Simulation summary

Q: What does HSE06 give for TaMo2 (Fd-3m, #227) (remark: without LO-TO splitting)?
A: The highest-frequency Γ mode without LO–TO splitting is 370 cm⁻¹.

Task: estimate the PBEsol result for Ba2La2O5 (C2/m, #12).
Answer: incompressibility 94 GPa

Task: estimate the PBEsol result for KAgCdSeS (P-1).
Answer: mean atomic volume 26.7 Å3/atom

Task: estimate the TASK result for BaLa2Se3 (P-3m1, #164) ([11-20], [0001] shear strain component = +3.6%).
Answer: DOS near E_F (about ±0.2 eV) 0.406 states/eV per atom

Q: What does WC give for Cs4Mg2Cd2As3P (Fmm2, #42) (remark: doubtful: it includes the strain energy of another functional's geometry)?
A: The ΔE_mix vs. P-4m2 Cs2MgCdP2 and P-4m2 Cs2MgCdAs2 is 1.651 meV/atom.

Task: estimate the r²SCAN result for YNbN2 (P63/mmc, #194) (ε_biax = +1.5% in the (0001) plane).
Answer: strain energy 8.734 meV/atom and mean biaxial stress (tension positive) 7.545 GPa

Task: estimate the PBEsol result for MgCu2In (P4/mmm, #123).
Answer: minimum optical phonon frequency ω_min at the Γ point (imaginary modes negative) 39.86 cm⁻¹

Measurements on ZnS0.5Te0.5 (alloy) find a band gap of 2.36 eV.
Task: estimate the PBEsol result for Zn2STe (C2).
Answer: calculated band gap 0.89 eV

Task: estimate the HSE06 result for Cs4H2ClBr (P2/m) (at 6 GPa).
Answer: mean atomic volume 29.0 Å3/atom

Task: estimate the PBEsol result for W3Ti (Pmm2).
Answer: EPC constant λ 0.510 and electronic MFP λ_e (T = 300 K) 2.957 nm

Task: estimate the PET-MAD-S 1.6 (machine-learned potential) result for ordered AlP0.25As0.75 (Pmm2, #25) (under uniaxial strain of -1.5% in the [001] direction).
Answer: orientation-averaged phonon thermal conductivity at 300 K 56.80 W/m·K and κ_l,avg (300 K, no isotope scattering) 56.80 W/m·K

Task: estimate the HSE06 result for Mn2Fe2Ni (I4mm, #107) (+1% uniaxial deformation along [001], cell otherwise fixed).
Answer: net magnetic moment μ 3.11 μB per atom